r2SCAN+rVV10 gives Cs2LiEuBr6 (space group Fm-3m) a ∂E_g/∂p of 21.9 meV/GPa, a theoretical volume deformation potential of the band gap a_V of -0.47 eV, a theoretical direct-gap volume deformation potential a_V of -0.47 eV, a fractional change in magnetic moment per fractional change in volume of 0.08 and a B of 21.5 GPa.
DFT-r2SCAN predicts that PrPt (space group Pnma) has a formation energy per atom of -1.21 eV atom⁻¹. Measurements on PrPt (Cmcm) find a formation enthalpy of -206.9 kJ/mol (298 K, high temperature calorimetry).
DFT-r2SCAN gives VMoRhIr (space group Pmmm) a 5d orbital population per Ir atom (occupied states) of 7.9 and a DOS-weighted average of E − E_F over occupied Ir 5d states of -3.45 eV.
r2SCAN+U gives CaLa7Mn8O24 (space group Pm-3m) a d_NN(Mn–O) of 1.94 Å, a d_NN(La–O) of 2.71 Å and a d_NN(Ca–O) of 2.79 Å.